Calculated properties

compound & space group & case & method & remark & result \\
\hline
SiO$_2$ film on the Si(110) substrate & - & Si atom (bonded to 3 Si at 2.35 to 2.42 Å; 3.5 Å from the defect's centre; 6.8 Å into the Si from the other interface) at a Si vacancy (charge -2; 8.6 Å into the Si from the interface) in a stack & r2SCAN ΔSCF on HSE06 geometries & atoms' shifts narrowly missed their lab check; one small model of the interface; the frozen core made Si's shifts 12% too large in test molecules & defect-induced shift in the Si 2p binding energy of the same atom -1.07 eV \\
4H-SiC/SiO$_2$ heterostructure formed on the polar faces & - & Si atom (bonded to 3 C at 1.84 to 1.85 Å and 1 F at 1.84 Å; bonded to the added F; 0.9 Å into the 4H-SiC from the interface at the Si face (0001) of 4H-SiC) at an O vacancy with added F (charge +1; 0.9 Å into the amorphous SiO2 from the interface at the Si face (0001) of 4H-SiC) in a stack & r2SCAN ΔSCF on HSE06 geometries & atoms' shifts narrowly missed their lab check; one small model of the interface; the frozen core made Si's shifts 12% too large in test molecules & defect-induced shift in the Si 2p binding energy of the same atom 1.26 eV \\
4H-silicon carbide & P6$_3$mc, #186 & complex formed by Si on the C site and Si on the C site, 4H polytype, charge +2, on the C site with 4 Si at 1.88 to 1.90 Å, atom: Si with 3 C at 1.84 to 1.88 Å and 1 Si at 2.34 Å, bonded to the defect's own Si & PBEsol ΔSCF on r2SCAN geometries & such values missed their lab check; the frozen core may make Si's shifts 10 to 20% too large & Si 2p BE shift referenced to the same crystallographic site in the pristine host 0.71 eV; ΔE$_B$(Si 2p) relative to the perfect-crystal Si site average 0.69 eV \\
La-incorporated HfO$_2$/SiO$_2$ on Si(001) & - & Si atom (bonded to 1 O at 1.64 Å, 1 Cl at 2.04 Å and 2 Si at 2.36 to 2.37 Å; bonded to the added Cl; 0.5 Å into the Si from the Si/SiO2 interface at the channel's lower face) at a Si dangling bond (backed by two Si and one O) with added Cl (charge 0; 0.4 Å into the amorphous SiO2 from the Si/SiO2 interface at the channel's lower face) in a stack & HSE06 ΔSCF & atoms' shifts narrowly missed their lab check; one small model of the interface; the frozen core made Si's shifts 12% too large in test molecules & defect-induced shift in the Si 2p binding energy of the same atom 0.65 eV \\